Simulation summary

amorphous form of InGaZnO4, Ga atom (bonded to 4 O; 2.99 Å from the defect) at an O vacancy holding one H (charge +1; as H on metal; the missing O was bonded to 3 In and 1 Zn; nearest metals Zn at 2.1 Å, In at 2.1 Å, In at 2.6 Å, In at 2.8 Å and Ga at 3.0 Å)
functional: r2SCAN meta-GGA
remark: not checked against measurements; a learned potential made the glass; the structure isn't a minimum in HSE06; without the cell's charged background, about 0.2 eV higher per unit of positive charge; with the core hole its sign may differ
initial-state Ga 1s binding energy relative to the average for gallium in the defect-free film: 0.01 eV
initial-state Ga 1s core-level shift (CLS) from the same atom's binding energy in the pristine structure: 0.04 eV